First-principles data

AM05 run on AlCuNiTi (F-43m, no. 216) finished: lowest optical phonon frequency at Γ (imaginary shown as negative) = 137.5 1/cm
DFT (PBEsol) run on Ag3CuAl2 (Pm) finished: lowest optical phonon frequency at Γ (imaginary shown as negative) = 63.22 1/cm, electron-phonon coupling constant λ = 0.323, mean free path of electrons at room temperature = 16.24 nm